Calculations on the HN(CH<sub>3</sub>)<sub>2</sub>–MoSi<sub>2</sub>(110) adsorption system (tetragonal substrate, molybdenum/silicon surface termination) with optB88-vdW//rev-vdW-DF2 (remark: the same calculation in rev-vdW-DF2 missed its lab check) yield an adsorption energy (negative if bound) of -1.40 eV and a formation energy (against CH4(g), NH3(g) and H2(g)) of 0.48 eV.
With PBEsol, we obtain for the band of the bend of SH bonded to Ge (one mode per cell) at the reacting site after the step H2S(g) → SH* + H* (at two bonded surface atoms (bare Ge and bare Ge)) on otherwise H-covered Ge(110) (1.4 nm² cell) (remark: not checked against measurements; the product may have lower forms) an infrared intensity (per cell, field normal to the surface) of 0.3 km/mol.
Calculations on the CH<sub>2</sub>OH* → CH<sub>2</sub>* + OH* step on the Al-terminated (110) facet of γ-TiAl with r²SCAN+rVV10//rev-vdW-DF2 (remark: the same calculation in rev-vdW-DF2 missed its lab check; the slab's lower magnetic state isn't used) yield an activation barrier from the adsorbed reactant of 0.46 eV.
Calculations on a C atom (in C9H24HfN3; bonded to 2 H, N and C; one of 3 alike) of the adsorbed product of the step N-H* + Hf(NEtMe)4 → N-Hf(NEtMe)3* + HNEtMe on silicon (100) surface (2×1) whose dimers each carry one hydrogen atom and one NH<sub>2</sub> group, with all the groups on the same side of the row (θ = 0.85 nm⁻²) with r²SCAN ΔSCF on r²SCAN+rVV10 geometries (remark: not checked against measurements; the product may have lower forms) yield a core-level C 1s binding-energy shift (relative to C bonded to 2 H, N and C in gaseous Hf(NEtMe)4) of -1.32 eV, an initial-state part of the C 1s shift (relative to C bonded to 2 H, N and C in gaseous Hf(NEtMe)4) of -0.11 eV and a final-state (screening) part of the C 1s shift (relative to C bonded to 2 H, N and C in gaseous Hf(NEtMe)4) of -1.21 eV.
With ωB97M-V//ωB97X-D3(BJ), we obtain for the gas-phase DEA channel C<sub>2</sub>F<sub>5</sub>Br + e⁻ → CF<sub>2</sub>Br + CF<sub>3</sub>⁻ (parent molecule: bromopentafluoroethane) (remark: not checked against measurements) a thermochemical threshold energy at 0 K of 2.16 eV.
Calculations on the acid dissociation [In(OH)<sub>2</sub>(H<sub>2</sub>O)<sub>4</sub>]⁺ ⇌ [In(OH)<sub>3</sub>(H<sub>2</sub>O)<sub>3</sub>] + H⁺ in water with r²SCAN-D4/SMD//B3LYP-D4 with 12 explicit outer waters (remark: the same calculation in ωB97M-V/SMD missed its lab check; the method's mean absolute error on like measurements is 2.6 log units) yield a pKa at 25 °C of 5.5.
With CCSD(T)//PBE0-D3(BJ), we obtain for the gas-phase reaction GaEt3(thf) → GaEt3 + THF (thf: tetrahydrofuran) a bond dissociation enthalpy at 298 K of 64.7 kJ/mol.
Calculations on Si–Si bond scission by HF<sub>2</sub>⁻ in water for the silicon model cluster Si(SiH<sub>3</sub>)<sub>2</sub>(OH)–SiH<sub>3</sub> (associative pathway, 2 additional explicit waters, etchant concentration 1 mol/L) with B3LYP-D4/C-PCM (remark: this method missed its lab check) yield a Gibbs energy rise at 25 °C (between the two points that set ωB97M-V's barrier) of 92.6 kJ/mol.
With r²SCAN+rVV10, we obtain for XeF<sub>2</sub> adsorbed on the hydroxylated anatase TiO<sub>2</sub> (001) surface (4.7 terminal OH nm⁻²) (adsorbed without dissociation, 0.78/nm²) (remark: the real surface's reconstruction is left out; at best metastable, as a reacted form is lower in r2SCAN+rVV10) a deformation energy of the surface of 0.18 eV, a deformation energy of the adsorbate of 0.02 eV, an interaction energy of the deformed adsorbate and surface of -0.79 eV, a nonlocal dispersion term of the adsorption energy of -0.25 eV, a zero-point energy change on adsorption of 0.02 eV and a highest harmonic wavenumber of the adsorbate of 510 cm-1.
With ωB97M-V/SMD//B3LYP-D4 with 12 explicit outer waters and a learned potential's vibrations, we obtain for the aqueous conversion of [Y(OH)3(H2O)4] (capped octahedral, singlet) to [Y(OH)3(H2O)5] (square antiprismatic, singlet) (water gained or lost referenced to the liquid) (remark: not checked against measurements; unsure by about 10 kJ/mol) a standard Gibbs energy change at 25 °C of 22.0 kJ/mol.
With transition-state theory on rev-vdW-DF2//r²SCAN+rVV10, we obtain for the reaction Ru(EtCp)2 → Ru(EtCp)* + EtCp* (Ru(EtCp)2 = bis(ethylcyclopentadienyl)ruthenium) at a full inhibitor layer of butylphosphonic acid (bound by BuPO3H2 → PC4H10O3* + ½ H2; 5.9 per nm²), less one molecule per cell, on bare Mo(110) (1.54 nm² cell, gas at 10 Pa) (remark: not checked against measurements; a surface atom is drawn up, over an unknown barrier; from a constrained structure, not a true saddle; its electronic state is in doubt; the final products' energy is unknown; the reference layer relaxed to a lower form; with estimated vibrations) a log10 of the net rate per site in s⁻¹, ignoring competing reactions (150 °C) of -100.5, a log10 of the net rate per site in s⁻¹, ignoring competing reactions (250 °C) of -81.6 and a log10 of the net rate per site in s⁻¹, ignoring competing reactions (350 °C) of -68.7.
Calculations on polar orthorhombic (Pca21) ZrO2 with Mg on 9.38% of the cation sites and compensating vacancies on 4.69% of the O sites (stress-free, one quasi-random Zr29Mg3O61 cell, uniform polarization reversal with oxygen crossing the cation planes, through Pbcm) with r²SCAN+rVV10 (remark: not checked against measurements; a more distorted form of the stress-free polar phase is lower) yield a switching barrier of 142.1 meV per formula unit, an energy of the reversed state relative to the start, with the dopants left in place of 32.3 meV per formula unit and a spontaneous polarization (half the charge switched along c) of 73.0 μC/cm².
Calculations on Pca2₁ Hf<sub>0.5</sub>Zr<sub>0.5</sub>O<sub>2</sub> with 3.12% Ca on cation sites, compensated by vacancies on 1.56% of O sites ((111) film, in-plane biaxial strain -1%, a single quasi-random Zr<sub>16</sub>Hf<sub>15</sub>CaO<sub>63</sub> configuration) with PBEsol (remark: not checked against measurements) yield a mean static permittivity (at fixed strain) of 23.7, a static permittivity normal to the film (at fixed strain) of 24.8, a mean optical permittivity of 5.26, a static permittivity along the long axis a (at fixed strain) of 20.7, a static permittivity along b (at fixed strain) of 25.3 and a static permittivity along the polar axis c (at fixed strain) of 25.2.
Calculations on the gas-phase dissociation BH(PH3) → B(PH3) + H with CCSD(T)//ωB97X-D3(BJ) (remark: not checked against measurements; a ground state's spin is unsure) yield a bond dissociation energy at 0 K of 3.79 eV.
With r²SCAN+rVV10, we obtain for the band of the bend of OH bonded to two Hf (the 4th highest in wavenumber of 4 such; one mode per cell) at the reacting site after the step O-H* + WF6 → O-WF5* + HF on OH-covered monoclinic HfO<sub>2</sub>(-111) (2.3 terminal OH nm⁻², 2.3 bridging OH nm⁻²) (lateral cell size 1.3 nm²) (remark: such values missed their lab check in r2SCAN+rVV10; the product may have lower forms) a harmonic wavenumber of 616 cm-1.
Calculations on wurtzite AlN co-doped with Ca (12.5% of cation sites) and Sn (12.5% of cation sites) (zero stress, one Al<sub>36</sub>Ca<sub>6</sub>Sn<sub>6</sub>N<sub>48</sub> special quasirandom structure (SQS), single-domain) with r2SCAN (remark: not checked against measurements) yield a piezoelectric constant e33 of 1.46 C/m², a piezoelectric constant e31 of -0.59 C/m², a piezoelectric constant e15 of -0.34 C/m² and a piezoelectric constant e31,f of a clamped film of -1.12 C/m².
With r²SCAN + Landauer transport, we obtain for Mo substituting for Sc at the Σ5 (210)[001] symmetric tilt grain boundary in L12 Al3Sc (0.89 solute atoms per nm²) (remark: this method missed its lab check on pure metals' clean boundaries; may not be converged) a specific resistance added to the clean boundary's of 0.13 fΩ m², a specific resistance of 1.67 fΩ m², a mean electron reflection probability of 49.0 % and a Landauer conductance per area of 0.2937 ×10¹⁵ S/m².
Calculations on a pair of neutral N and Sb atoms in vacuum (head-on impact, CM-frame energies, lowest electronic state obtained) with scalar-relativistic PBE0 (remark: not checked against measurements) yield a distance of closest approach (at 1000 eV) of 0.4524 Å and a distance of closest approach (at 3000 eV) of 0.2889 Å.
With rev-vdW-DF2, we obtain for the reaction CH3CO* → CH3* + CO* on Ru(10-15) a C-C distance in the transition state (breaking bond) of 1.90 Å, a magnitude of the transition state's imaginary frequency (rigid slab) of 408 cm-1, a net Bader charge on the adsorbate in the transition state of -0.43 e and a zero-point correction to the forward barrier of -0.07 eV.
Calculations on one Mo adatom on the Se-terminated face of free-standing Janus MoSSe monolayer (2H phase) with HSE06 (remark: the same atoms are lower as another defect; not checked against measurements) yield a binding energy of the free neutral atom to the sheet (positive if bound) of 0.45 eV.
Calculations on the aqueous cleavage of the Al-O bond of Al(OH)2(H2O)-OSi(OH)3 (a cluster model of a silicate of Al) by HF2⁻ with NH4⁺ (microsolvated by 3 additional H2O, c(preassociated etchant) = 1 mol/L, entering ligand first adds to the metal center) with r²SCAN-D4/SMD//B3LYP-D4 (remark: this method missed its lab check; in ωB97M-V/SMD it lies below a neighboring minimum, so is no barrier from that side; includes the metal's uptake of water; the metal may hold too few waters; forms with a further bridge, which can be much lower, were left out) yield a Gibbs energy of the fourth transition state relative to the separated reactants (Al-O breaks, 25 °C) of -53.0 kJ/mol.
With B2GP-PLYP-D3(BJ)//ωB97X-D3(BJ), we obtain for the gas-phase dissociation BMe(NEtMe) → B(NEtMe) + CH3 (remark: not checked against measurements) a bond dissociation energy at 0 K of 2.92 eV.
With HSE06 on r²SCAN geometries, we obtain for an O atom (neighbours In at 2.09 Å (which has 5 O), In at 2.16 Å (6 O), In at 2.19 Å (6 O); 3.59 Å from the defect) at an O vacancy (charge +2; the missing O was bonded to 2 In and 1 Ga; nearest metals Ga at 2.4 Å, In at 2.6 Å, Ga at 3.2 Å, In at 3.3 Å and Zn at 3.4 Å) in amorphous oxide with a metal composition of In:Ga:Zn = 3:1:2 (remark: such values missed their lab check; a learned potential made the glass) a quadrupole coupling C_Q of ¹⁷O of 5.83 MHz and a field-gradient asymmetry η of 0.39.
Calculations on the reaction H* + H* → H2(g) (recombinative desorption) at neighbouring atoms of two dimers in one row (Si-H and Ge-H) on Si(001)-(2×1), bare except at the reaction site (2.36 nm² slab cell) with r²SCAN+rVV10 (remark: the reference surface relaxed to a lower form) yield a zero-point correction to the activation barrier of -0.08 eV and a zero-point correction to the reaction energy (to the separated products) of -0.15 eV.
With scalar-relativistic r²SCAN, we obtain for a pair of neutral P and Os atoms in vacuum (lowest-energy electronic state found) a highest occupied orbital energy (2 Å apart) of -5.06 eV.
Calculations on one cesium atom on an unsupported, defect-free monolayer of 1T-ZrS<sub>2</sub> with RPBE on r²SCAN+rVV10 geometries (remark: the same calculation in r2SCAN+rVV10 missed its lab check; may not be converged) yield an energy relative to the free atom (at the transition state for passing through) of 4.20 eV.
With r²SCAN-D4/SMD//B3LYP-D4 with 12 explicit outer waters, we obtain for the aqueous equilibrium [WO(C4H4O6)(OH)2(H2O)] ⇌ [WO2(C4H4O6)(OH)]⁻ + H2O + H⁺ (ligand, in any protonation state: L-tartrate) (remark: the same calculation in ωB97M-V/SMD missed its lab check; the method's mean absolute error on like measurements is 2.6 log units) a pKa at 25 °C of -1.2.
With r²SCAN+rVV10, we obtain for a V_Ga–O_N defect pair at the 180° domain wall on the (10-10) plane of wurtzite GaN (IDB* (zigzag) domain wall, total defect charge q = -2, defect at x, y, z = (0.333, 0.667, 0) and (0.333, 0.667, -0.5) in the non-polar parent phase cell, one per 99 Å² of wall area, no bowing or kinks during wall motion) (remark: not checked against measurements) a barrier for the same area of wall without the defect of 3.439 eV.
Calculations on the band of the Si-N stretch of NH2 bonded to Si (mixed with the motion of the slab's own bonds; 4 modes per cell) at the reacting site before the step N-H* + MoF6 → N-MoF5* + HF on (0001)-oriented β-Si<sub>3</sub>N<sub>4</sub> with 6.0 NH<sub>2</sub> and 6.0 NH surface species per nm² (lateral cell size 1.5 nm²) with PBEsol (remark: not checked against measurements) yield an infrared intensity (per cell, field normal to the surface) of 6.4 km/mol.
Calculations on Ce-doped antipolar orthorhombic Pbca HfO<sub>2</sub> with 6.25% of the cation sites occupied by Ce (in-plane lattice fixed to the polar phase's (111) plane at -2% biaxial strain, most stable orientation of this phase, one Hf<sub>30</sub>Ce<sub>2</sub>O<sub>64</sub> special quasirandom structure) with r2SCAN (remark: not checked against measurements) yield an energy relative to the polar Pca21 film of -13.0 meV per formula unit.
Calculations on gaseous Rh(C2H4)2Cp (10 Pa partial pressure, N<sub>2</sub> buffer gas at 100 Pa) with unimolecular rate theory on CCSD(T)//PBE0-D3(BJ) (remark: the same calculation in ωB97M-V missed its lab check on main-group rates) yield a log10 of an upper bound on the total one-step unimolecular decomposition rate in s⁻¹ (100 °C) of -6.0, a log10 of an upper bound on the total one-step unimolecular decomposition rate in s⁻¹ (200 °C) of -0.9, a log10 of an upper bound on the total one-step unimolecular decomposition rate in s⁻¹ (300 °C) of 2.4, a log10 of an upper bound on the total one-step unimolecular decomposition rate in s⁻¹ (400 °C) of 4.7 and a temperature at which an upper bound on the total one-step unimolecular decomposition rate reaches 0.01 s⁻¹ of 175 °C.
Calculations on the step along [001] on the (110) surface of RuAl (Pm-3m) (unreconstructed, one layer high, from the vicinal (210) surface with terraces 6.3 Å wide, lowest-energy edge termination in PBEsol at midway chemical potentials, whose least coordinated atom is Al with 8 neighbours, with 0.5 more Al atoms per period than the crystal and its terraces would have) with PBEsol yield a lowering of the step energy by relaxation (per period) of 156 meV, a number of missing neighbours per period (within 3.09 Å, beyond the terraces') of 2, a step period of 2.98 Å and a step height of 2.11 Å.